Compound  System  Method  Remark  Result
silver–platinum neutral-atom pair in isolation  lowest electronic state found, head-on collision, by centre-of-mass energy  scalar-relativistic MP2  not checked against measurements; lacks spin-orbit coupling, which matters here  distance of closest approach (at 1 eV) 1.968 Å; distance of closest approach (at 3 eV) 1.879 Å; distance of closest approach (at 10 eV) 1.706 Å; distance of closest approach (at 30 eV) 1.496 Å; distance of closest approach (at 100 eV) 1.232 Å
niobium–osmium neutral-atom pair in isolation  lowest electronic state found, head-on collision, by centre-of-mass energy  scalar-relativistic PBE0  not checked against measurements; lacks spin-orbit coupling, which matters here  distance of closest approach (at 1 eV) 1.647 Å; distance of closest approach (at 3 eV) 1.605 Å; distance of closest approach (at 10 eV) 1.507 Å; distance of closest approach (at 30 eV) 1.361 Å; distance of closest approach (at 100 eV) 1.152 Å
phosphorus–lanthanum neutral-atom pair in isolation  lowest electronic state found, head-on collision, by centre-of-mass energy  scalar-relativistic ωB97M-V  not checked against measurements  distance of closest approach (at 1 eV) 1.816 Å; distance of closest approach (at 3 eV) 1.749 Å; distance of closest approach (at 10 eV) 1.604 Å; distance of closest approach (at 30 eV) 1.399 Å; distance of closest approach (at 100 eV) 1.114 Å; distance of closest approach (at 300 eV) 0.824 Å
yttrium–molybdenum neutral-atom pair in isolation  lowest electronic state found, head-on collision, by centre-of-mass energy  scalar-relativistic ωB97M-V  not checked against measurements  distance of closest approach (at 1 eV) 1.856 Å; distance of closest approach (at 3 eV) 1.755 Å; distance of closest approach (at 10 eV) 1.583 Å; distance of closest approach (at 30 eV) 1.386 Å; distance of closest approach (at 100 eV) 1.139 Å; distance of closest approach (at 300 eV) 0.907 Å
tantalum–rhenium neutral-atom pair in isolation  lowest electronic state found, head-on collision, by centre-of-mass energy  scalar-relativistic Hartree-Fock  not checked against measurements; lacks spin-orbit coupling, which matters here  distance of closest approach (at 3 eV) 1.911 Å; distance of closest approach (at 10 eV) 1.651 Å; distance of closest approach (at 30 eV) 1.431 Å; distance of closest approach (at 100 eV) 1.195 Å
boron–gold neutral-atom pair in isolation  lowest electronic state found, head-on collision, by centre-of-mass energy  scalar-relativistic ωB97M-V  not checked against measurements  distance of closest approach (at 1 eV) 1.443 Å; distance of closest approach (at 3 eV) 1.379 Å; distance of closest approach (at 10 eV) 1.243 Å; distance of closest approach (at 30 eV) 1.062 Å; distance of closest approach (at 100 eV) 0.839 Å; distance of closest approach (at 300 eV) 0.635 Å
an isolated pair of neutral C and F atoms  lowest electronic state found, head-on collision, by centre-of-mass energy  scalar-relativistic Hartree-Fock  not checked against measurements  distance of closest approach (at 1 eV) 0.968 Å; distance of closest approach (at 3 eV) 0.930 Å; distance of closest approach (at 10 eV) 0.844 Å; distance of closest approach (at 30 eV) 0.721 Å; distance of closest approach (at 100 eV) 0.559 Å; distance of closest approach (at 300 eV) 0.4019 Å
calcium–thallium neutral-atom pair in isolation  lowest electronic state found, head-on collision, by centre-of-mass energy  scalar-relativistic r²SCAN  not checked against measurements; lacks spin-orbit coupling, which matters here  distance of closest approach (at 1 eV) 2.286 Å; distance of closest approach (at 3 eV) 2.083 Å; distance of closest approach (at 10 eV) 1.781 Å; distance of closest approach (at 30 eV) 1.476 Å; distance of closest approach (at 100 eV) 1.150 Å
sodium–germanium neutral-atom pair in isolation  lowest electronic state found, head-on collision, by centre-of-mass energy  scalar-relativistic MP2  not checked against measurements  distance of closest approach (at 1000 eV) 0.4436 Å; distance of closest approach (at 3000 eV) 0.2922 Å
germanium–lutetium neutral-atom pair in isolation  lowest electronic state found, head-on collision, by centre-of-mass energy  scalar-relativistic ωB97M-V  not checked against measurements  distance of closest approach (at 1000 eV) 0.660 Å; distance of closest approach (at 3000 eV) 0.4835 Å
nickel–platinum neutral-atom pair in isolation  lowest electronic state found, head-on collision, by centre-of-mass energy  scalar-relativistic LDA  not checked against measurements  distance of closest approach (at 300 eV) 0.865 Å; distance of closest approach (at 1000 eV) 0.653 Å; distance of closest approach (at 3000 eV) 0.4796 Å
an isolated pair of neutral Rb and Tc atoms  lowest electronic state found, head-on collision, by centre-of-mass energy  scalar-relativistic r²SCAN  not checked against measurements  distance of closest approach (at 1000 eV) 0.650 Å; distance of closest approach (at 3000 eV) 0.4649 Å